DFT results

MACE-MPA-0 (machine-learned potential) run on AuCu3Sn4 (space group P2/m), +1.5% biaxial strain in the (001) plane finished: strain energy = 2.435 meV/atom, average in-plane stress (tensile positive) = 1.263 GPa